Simulation summary

## a-InGaO (In:Ga = 2:1), O atom (bonded to 3 In and 1 Ga; 2.50 Å from the defect) at an O vacancy holding two H (charge 0; as two H on metals; the missing O was bonded to 4 In; nearest metals In at 2.2 Å, In at 2.2 Å, In at 2.3 Å, In at 2.4 Å and Ga at 3.7 Å)
HSE06 on r²SCAN geometries results
remark: such values missed their lab check; a learned potential made the glass
¹⁷O quadrupole coupling constant (C_Q): -2.45 MHz